Simulation summary

Crystal & Case & Method & Remark & Result \\
\hline
amorphous InGaZnO$_4$ & O atom (neighbours Ga at 1.89 Å (which has 4 O), Ga at 1.91 Å (4 O), Zn at 2.08 Å (4 O), Zn at 2.14 Å (4 O); 2.8 Å from the defect) at an O vacancy (charge 0; the missing O was bonded to 2 Ga and 1 Zn; nearest metals Ga at 1.3 Å, Zn at 1.9 Å, Ga at 2.5 Å, Ga at 3.1 Å and Zn at 3.4 Å) & DFT-r2SCAN & such values missed their lab check; a learned potential made the glass & oxygen-17 quadrupolar coupling C_Q 4.13 MHz; asymmetry η$_Q$ of the quadrupole coupling tensor 0.41 \\
a free-standing (101) film of 8 cation layers cut from polar orthorhombic (Pca21) HfO2 & polar axis c, with 1 H2O taken up on each face and 1 × (H⁺ taken off on the positive face and H⁺ added on the negative face) per 36 Å² cell & r²SCAN+rVV10 & not checked against measurements & cation Bader charge averaged over cation layer 7 (layer 1 at the positive polar face) 2.67 e; cation Bader charge averaged over cation layer 8 (layer 1 at the positive polar face) 2.63 e \\
Zr-substituted perovskite BaTiO$_3$ (5 Zr on Ti sites per 8 formula units) & one quasi-random supercell, stress: none, space group: Pm, pseudocubic axes: a ≤ b ≤ c & DFT-PBEsol & not checked against measurements; functionals give different space groups & length of lattice vector a 4.094 angstrom; unit-cell dimension b 4.125 angstrom; lattice parameter c 4.126 angstrom; formula-unit volume 69.68 Å^3; mean octahedron–anion–octahedron bond angle 172.6 °; max. cell-angle deviation from 90° 0.1 ° \\
Cl-passivated Si(001)-2×1 & reaction AsH3(g) + Cl* → AsH2* + HCl(g) (exchange with a surface group; the two bonds swap partners) at a surface Ge atom next to Si, in-plane supercell area of 2.36 nm² & rev-vdW-DF2//r²SCAN+rVV10 & not checked against measurements & ΔE$_{ads}$ of the pre-reaction complex (negative when bound) -0.14 eV; ΔE$_{rxn}$ (separated reactants → separated products) -0.02 eV; net energy change for adsorption plus surface reaction, starting from separated reactants and excluding product desorption 0.15 eV \\